* CH3CH2I* → CH3CHI* + H* on Mo(110) precovered with 5.3 Br/nm², surface cell area 1.12 nm²: optB88-vdW//rev-vdW-DF2 (remark: the same calculation in rev-vdW-DF2 missed its lab check on clean surfaces' barriers; the layer rearranges into a higher form than its reference, and a lower one may exist; the path may rise further; only an estimate, as no saddle converged; further bonds break past the saddle; the top lies below the separated reactants or products) activation energy from the adsorbed reactant 0.26 eV
* decomposition of surface-bound CH3C(O)CHCCCH to surface-bound CH2C(O)CHCCCH and hydrogen adatom on Rh(100): RPBE//rev-vdW-DF2 activation energy from the adsorbed reactant 0.56 eV